## inverse trirutile Cr$_{2}$MoO$_{6}$
r²SCAN+U results
V/N: 10.3 Å³/atom